formula	system	theory	remark	quadrupole coupling C_Q of ⁶⁷Zn [MHz]
non-crystalline In–Ga–Zn oxide with [In]:[Ga]:[Zn] = 2:1:3	Zn atom (bonded to 4 O; 3.93 Å from the defect) at an O vacancy (charge +2; the missing O was bonded to 1 In, 1 Ga and 2 Zn; nearest metals Zn at 2.1 Å, Zn at 2.2 Å, In at 2.4 Å, Ga at 2.5 Å and In at 3.0 Å)	HSE06 on r²SCAN geometries	such values missed their lab check; a learned potential made the glass; the sign means little, as η is near 1	-9.0